Simulation summary

| compound | symmetry | case | theory | result | measured |
|---|---|---|---|---|---|
| MgHgSn2P4 | I-4 | +1.6% axial strain along [001] at fixed cross-section | PBEsol | lowest optical phonon at the zone centre (negative if imaginary) 51.48 cm⁻¹ | - |
| Hf4GaPb | I422 | - | PBEsol | lowest optical phonon at the zone centre (negative if imaginary) 41.53 cm⁻¹ | - |
| Ga2Te5 | I4/m | +2.25% axial strain along [100] at fixed cross-section | r2SCAN | lowest optical phonon at the zone centre (negative if imaginary) 64.74 cm⁻¹ | - |
| W3Hg | Pm-3n | at the lattice parameters of Ta3Hg | SevenNet-0 (machine-learned potential) | lowest optical phonon at the zone centre (negative if imaginary) -81.76 cm⁻¹ | - |
| Se2Te | C2 | - | HSE06+D3 | lowest optical phonon at the zone centre (negative if imaginary) 94.17 cm⁻¹ | - |
| CoPdB2 | Amm2 | - | PBEsol | lowest optical phonon at the zone centre (negative if imaginary) 195.8 cm⁻¹ | - |
| Ti6PtTe2 | P-62m | - | PBEsol | lowest optical phonon at the zone centre (negative if imaginary) 88.23 cm⁻¹; resistivity from phonons at 300 K (in the basal plane) 198.1 μΩ cm; resistivity from phonons at 300 K (along c) 29.63 μΩ cm; electron-phonon coupling constant λ 0.328; electrons' mean free path at 300 K 3.429 nm | - |
| Hf3MoAl2 | P-3m1 | - | PBEsol | lowest optical phonon at the zone centre (negative if imaginary) 89.63 cm⁻¹ | - |
| Mo2Pd5Ir | Amm2 | shear strain of +3.38% between the [100] and [001] directions | HSE06 | lowest optical phonon at the zone centre (negative if imaginary) 49.11 cm⁻¹ | - |
| La2Ag6AlGa3 | P-6m2 | - | PBEsol | lowest optical phonon at the zone centre (negative if imaginary) 47.10 cm⁻¹ | - |
| 33R-SiC | - | (0001) biaxial strain, ε = -1.5% | r2SCAN | lowest optical phonon at the zone centre (negative if imaginary) 85.89 cm⁻¹; mean electronic relative permittivity 6.554; long-wavelength refractive index (mean over directions) 2.560; birefringence (extraordinary less ordinary index) 0.065 | unstrained SiC (zincblende, F-43m): electronic permittivity 6.48; unstrained SiC (α (4H or 6H)): size of the birefringence 0.043 (single crystal, at 589 nm); unstrained SiC (α, P63mc): refractive index 2.68 |
| Al2In2PAsSb2 | Cm | uniaxial [100] strain of -0.5% | HSE06 | lowest optical phonon at the zone centre (negative if imaginary) 40.90 cm⁻¹ | - |
| Li2SiS3 | Cc | - | PBEsol | lowest optical phonon at the zone centre (negative if imaginary) 90.58 cm⁻¹; mean electronic relative permittivity 4.471; long-wavelength refractive index (mean over directions) 2.114 | - |
| Zn2CdHgS3Se | Pm | (001) biaxial strain, ε = +2.4% | Stillinger-Weber (force field) | lowest optical phonon at the zone centre (negative if imaginary) 65.60 cm⁻¹ | - |
| EuGe2 | I4/mmm | - | PBEsol | lowest optical phonon at the zone centre (negative if imaginary) 111.0 cm⁻¹ | - |
| HfTe | I41md | - | rev-vdW-DF2 | lowest optical phonon at the zone centre (negative if imaginary) 92.35 cm⁻¹ | - |
| VHf2S3Se3 | P3m1 | at the lattice parameters of VPt2S3Se3 | rVV10 | lowest optical phonon at the zone centre (negative if imaginary) 38.50 cm⁻¹ | - |
| TiTaNb2 | Fm-3m | at the lattice parameters of TiTaMo2 | LDA | lowest optical phonon at the zone centre (negative if imaginary) 166.5 cm⁻¹ | - |
| 1T-PdSe2 | - | uniaxial [0001] strain of -1% | r2SCAN | lowest optical phonon at the zone centre (negative if imaginary) 132.3 cm⁻¹ | - |
| Na2Pd3O4 | Immm | - | HSE06 | lowest optical phonon at the zone centre (negative if imaginary) 74.46 cm⁻¹ | - |
| Ga2AlP2As | P-3m1 | - | PET-OMAD-S (machine-learned potential) | lowest optical phonon at the zone centre (negative if imaginary) 60.47 cm⁻¹ | - |
| CdGaSbSe | R3m | - | SevenNet-l3i5 (machine-learned potential) | lowest optical phonon at the zone centre (negative if imaginary) 39.26 cm⁻¹ | - |
| Mo2Cr3Fe | R-3m | uniaxial [11-20] strain of +3% | PET-OMat-S (machine-learned potential) | lowest optical phonon at the zone centre (negative if imaginary) 123.0 cm⁻¹ | - |
| WTi5 | R32 | at the lattice parameters of WAl5 | PBEsol | lowest optical phonon at the zone centre (negative if imaginary) 76.82 cm⁻¹ | - |